DFT results

At the HSE06 on r²SCAN geometries level, an isolated Sb atom dissolved in sp²-bonded a-BN (charge state +3, EF at midgap, averaged over the lowest-energy site of each cell) (remark: not checked against measurements; the glass is a bond-switching model; the glass settled further in some cells) shows a solution energy (against a free Sb atom) of 1.44 eV.
At the HSE level, P on Si's site next to P on Si's site in beta-Si3N4 (space group P63/m) (net spin 0 μB at charge 0 and 1 μB at charge -1) (remark: it has rearranged away from the named sites; one charge is never the lowest (negative U); such energies were too low in their lab check) shows a vertical photoionization energy (electron release from charge -1) of 3.02 eV and a vertical emission energy if radiative (hole capture at charge -1) of 2.75 eV.
According to r²SCAN, an O atom (neighbours Ga at 1.84 Å (which has 4 O), Zn at 2.02 Å (5 O), Zn at 2.04 Å (4 O); 2.44 Å from the defect) at interstitial H (charge -1; as H on metal; nearest metals Zn at 1.7 Å, Ga at 2.0 Å, Zn at 2.0 Å, Ga at 3.1 Å and Zn at 3.2 Å) in amorphous mixed oxide of indium, gallium and zinc in the atomic proportions 2:1:2 (remark: not checked against measurements; a learned potential made the glass; usually not the lowest form at this charge; without the cell's charged background, about 0.2 eV higher per unit of positive charge; with the core hole its sign may differ) has an initial-state O 1s binding-energy shift (relative to its element's mean in the defect-free film) of -0.55 eV and an initial-state O 1s binding-energy shift (relative to the same atom without the defect) of -0.60 eV.
At the RPBE at r²SCAN's lattice level, a magnesium–nitrogen defect pair (MgTi–NO) in anatase TiO2 (space group I41/amd, No. 141) (C1 geometry, q = 0) shows a bond length N-O (at the defect) of 1.380 Å.
At the GGA-PBEsol level, the band of the O-H stretch of weakly hydrogen-bonded OH bonded to Si (2 modes per cell) at the reacting site before the step O-HfCl3* + N2H4 → O-HfCl2(NHNH2)* + HCl (earlier: HfCl4 binds at O-H and loses Cl as HCl) on OH-terminated α-cristobalite SiO2(101) with 4.9 single Si-OH groups per nm² (cell area 1.6 nm²) (remark: not checked against measurements; rough, from few k-points) shows an infrared intensity (per cell, summed over both in-plane directions) of 640 km/mol.
According to HISS, a scandium–nitrogen defect pair (Sc_Ga–N_i) in GaN (total magnetic moment 1 μB for q = 0 and 0 μB for q = -1) (remark: such values missed their lab check) has a vertical emission energy if radiative (electron capture at charge 0) of 0.30 eV, a vertical photoionization energy (electron release from charge -1) of 2.30 eV, a vertical emission energy if radiative (hole capture at charge -1) of 1.76 eV and a vertical photoionization energy (hole release from charge 0) of 3.76 eV.
At the GGA-PBEsol level, random substitution of molybdenum by chlorine in Mo (space group Im-3m, No. 229) (c = 6.0/100 per lattice site) shows a density of 10.1 g/cm³ and a volume change from the perfect crystal with as many sites (uncertain by 0.5 points or more) of 0.0 %.
At the HSE level, a defect pair of substitutional fluorine on the carbon site and substitutional vanadium on the silicon site in 4H-SiC (space group P63mc, No. 186) (4H polytype, charge 0, spin 1, on the hexagonal site of Si and the quasi-cubic site of C, about Cs symmetry, nucleus: V with 1 F at 1.95 Å and 3 C at 1.99 to 2.01 Å, part of the defect and with the most spin) (remark: transition-metal guests' couplings missed their lab check; the orbital term is left out, and may be large) shows a principal ⁵¹V hyperfine value (smallest in size) of -18.3 MHz, a principal ⁵¹V hyperfine value (middle in size) of -36.9 MHz, a principal ⁵¹V hyperfine value (largest in size) of -128 MHz and a core-polarization part of the isotropic ⁵¹V hyperfine coupling of -230 MHz.
According to LAK ΔSCF on r²SCAN geometries, a Ga atom (with a share of the trapped electrons; neighbours O at 1.89, 1.90 and 1.93 Å; nearest metal Ga at 2.56 Å; 1.77 Å from the defect) at an O vacancy (charge 0; the missing O was bonded to 3 Ga; nearest metals Ga at 1.5 Å, Ga at 1.8 Å, Ga at 2.4 Å, Ga at 2.9 Å and In at 3.6 Å) in amorphous indium-gallium oxide (1:5 In:Ga) (remark: not checked against measurements; a learned potential made the glass) has a core-level Ga 2p binding-energy shift (relative to its element's mean in the defect-free film) of -0.69 eV.
At the r²SCAN+rVV10 level, W_3 on NH-terminated TiN(111), NH filling every site of the next N layer (remark: an idealized termination; this method missed its lab check; reactions weren't searched for, so a lower one may exist) shows an energy of a form that breaks surface bonds, relative to the lowest intact form of -4.00 eV.
At the PBEsol on HSE06 geometries level, an indium–sulfur defect pair (InHf–SO) in m-HfO2 (charge 0, spin 1/2, on the O site with 3 Hf at a mean 2.08 Å, about C1 symmetry, nucleus: O with 2 Hf at 2.06 to 2.07 Å, 1 In at 2.34 Å and 1 S at 2.36 Å, 2.36 Å from the atom with the most spin) (remark: this charge is never the stable one) shows an isotropic ¹⁷O hyperfine coupling a of -44.0 MHz, an axial ¹⁷O hyperfine coupling b (A∥ = a + 2b) of -50.3 MHz, a quadrupole coupling eQVzz/h of ¹⁷O of -4.14 MHz and a net spin on the atom (in its Voronoi cell) of 0.319 electrons.
At the LAK on r²SCAN geometries level, an O atom (bonded to 3 In at 2.12 to 2.21 Å) in amorphous mixed oxide of indium, gallium and zinc in the atomic proportions 4:1:1 (no defects, quench #6) (remark: such values missed their lab check; a learned potential made the glass) shows a quadrupole coupling C_Q of ¹⁷O of 2.04 MHz.
At the DD-PBE0 on HSE06 geometries level, C on O's site next to Cl on O's site in monoclinic ZrO2 (space group P21/c) (charge 0, spin 1/2, on the O site with 4 Zr at a mean 2.21 Å and the O site with 3 Zr at a mean 2.09 Å, about C1 symmetry, nucleus: Zr with 5 O at 2.06 to 2.26 Å, 1 C at 2.31 Å and 1 Cl at 2.43 Å, 2.31 Å from the atom with the most spin) (remark: this charge is never the stable one; the isotropic part lacks core polarization) shows an axial ⁹¹Zr hyperfine coupling b (A∥ = a + 2b) of -4.31 MHz.
According to GGA-PBEsol, a 6-atom Ti cluster on monolayer WS2 (lowest form found, unreacted with the surface) (remark: the same calculation in r2SCAN+rVV10 missed its lab check; the intact adatom is only metastable; rests on an intact structure that is metastable against reacting with the surface) has a binding energy per atom against isolated adatoms (positive if bound) of 1.79 eV and an energy to detach one atom as an isolated adatom of 2.27 eV.
At the r²SCAN+rVV10//rev-vdW-DF2 level, CH2C on the (100) surface of iridium (remark: the same calculation in rev-vdW-DF2 missed its lab check) shows a formation energy (against CH4(g) and H2(g)) of 1.42 eV.
At the r²SCAN+rVV10 level, the reaction Ge-S + HBr → Ge-Br + H-S of one molecule with one Ge-S bond in a-GeS2 (in the product structure for one 2.35 Å bond of the attacked GeS2 unit, selected for low transition-state energy, the leaving S bridging 2 Ge at an angle of 83°) (remark: a learned potential made the glass) shows a distance from the attacked Ge to the leaving S of 2.86 Å, a distance from the attacked Ge to the molecule's Br of 2.40 Å, a distance from the molecule's Br to the transferred H of 2.86 Å and a distance from the leaving S to the transferred H of 1.35 Å.
According to r²SCAN on HSE06 geometries, a zirconium–fluorine defect pair (Zr_In–F_i) in cubic In2O3 (charge +1, spin 1/2, on the In site with 6 O at a mean 2.19 Å, about C1 symmetry, nucleus: In with 6 O at 2.11 to 2.24 Å, 4.62 Å from the atom with the most spin) (remark: a lower, rearranged state exists) has a quadrupole coupling eQVzz/h of ¹¹⁵In of 99.6 MHz and a net spin on the atom (in its Voronoi cell) of 0.001 electrons.
At the rev-vdW-DF2 level, Mn_3 cluster on Si(100)-(2×1) with H on both dimer atoms, one apiece (most stable structure found, including reactions with the surface) (remark: the same calculation in r2SCAN+rVV10 missed its lab check; an atom lies within the surface; includes the cost of raising sunken adatoms to the surface; it reacts with the surface, and a lower structure may well be missing) shows a binding energy per atom against isolated adatoms (positive if bound) of 0.37 eV.
At the PBEsol ΔSCF on r²SCAN+rVV10 geometries level, a C atom (in C8H21HfO4; bonded to 3 H and C; C-C 1.52 Å; one of 3 alike) of reacted Hf(OEt)4 (turned into C8H21HfO4 (with H from the slab, on Ru)) on Ru(0001) slab with H adatoms in threefold fcc sites at full monolayer coverage (θ = 0.63 nm⁻²) (remark: not checked against measurements; other products may be lower) shows a core-level C 1s binding-energy shift (relative to C bonded to 3 H and C in gaseous Hf(OEt)4, after adding the adsorbate-free surface's work function) of -0.83 eV.
At the r²SCAN on HSE06 geometries level, a lithium–nitrogen defect pair (LiGa–NO) in β-Ga2O3 (charge 0, spin 1/2, on the O site with 3 Ga at a mean 1.91 Å and the Ga site with 6 O at a mean 2.00 Å, about C1 symmetry, nucleus: O with 1 N at 1.36 Å and 1 Ga at 1.96 Å, 1.36 Å from the atom with the most spin) shows a quadrupole coupling eQVzz/h of ¹⁷O of -11.3 MHz and a net spin on the atom (in its Voronoi cell) of 0.222 electrons.
According to LAK on r²SCAN geometries, InGaZnO4 (space group R3m) doped with 1.4×10²¹ cm⁻³ S on 2.78% of the O sites (Ga and Zn on distinct layers, neutral supercell dopants, site coordinated by 1 Ga + 3 Zn, host r2SCAN lattice constants, m site symmetry, SOC neglected) (remark: not checked against measurements; another form is close in energy, and other methods may prefer it) has a shift on doping of the lowest level into which the valence band edge splits of -0.311 eV, a spectral weight of the lowest level into which the valence band edge splits of 29 %, a shift on doping of the second-lowest level into which the valence band edge splits of 0.228 eV and a spectral weight of the second-lowest level into which the valence band edge splits of 60 %.
At the RPBE//rev-vdW-DF2 level, the reaction Ta(NH2)Cp(CO)2* → TaCp(NH)(CO)2* + H* on N-terminated ε-TaN(10-11) shows an activation barrier from the adsorbed reactant of 0.57 eV.
At the ωB97X-D3(BJ) level, the vapor-phase conversion of MoO2F2 and TiCl4 into MoO2ClF and TiCl3F by exchange of ligands shows a reaction entropy at 298 K and 1 bar of 18.3 J/(mol K) and a zero-point contribution to the reaction enthalpy of 0.1 kJ/mol.
At the r²SCAN on r²SCAN+rVV10 geometries level, an S atom (bonded to 3 Co of the surface) of reacted SOCl2 (split into S (on Co), O (on Co) and 2 × Cl (on Co)) on pristine cobalt (0001) substrate (θ = 1.19 nm⁻²) (remark: other products may be lower) shows a Bader charge of S (ground state) of -0.59 e, a Bader charge of S (with the core hole, counting its charge) of -0.52 e, a local spin moment of S (ground state) of 0.11 μB, a local spin moment of S (with the core hole) of 0.07 μB and an adsorbate's gain of Bader electrons with the core hole (which overstates the charge transfer) of 0.95.